formula, system, method, B–N distance to the leaving group [Å], imag. freq. (abs. value) [1/cm], forming B–F bond distance [Å], angle between the incoming and leaving groups at the reaction center [deg]
first transition state in the aqueous cleavage of the B-N bond of B(NH2)(OH)-NHB(NH2)2 (a cluster model of boron nitride) by HF, "3 further explicit waters, etchant at 1 mol/L, associative path; at this point: B-F forms", B3LYP-D4/C-PCM, 1.417, 104, 2.265, 102